crystal  space group  system  theory  calculated band gap [eV]
O3 Pb2  P21/c, no. 14  uniaxially strained by +1.2% along [100]  HSEsol  1.9